Simulation summary

1. α-cristobalite SiO2 (101) with silanol number α_OH = 4.9 nm⁻² (single silanols), surface O atom (bonded to Si, and to Si of the adsorbate; 0.1 Å above the adsorbate-free surface's top heavy atom) beside the adsorbed product of the step O-SiHCl2* + NH3 → O-SiHCl(NH2)* + HCl (earlier: SiHCl3 binds at O-H and loses Cl as HCl), coverage 0.61 × 10¹⁴ cm⁻²: r2SCAN+rVV10 (remark: the product may have lower forms) bond length O-Si 1.61 Å, bond length O-Si (to the adsorbate) 1.61 Å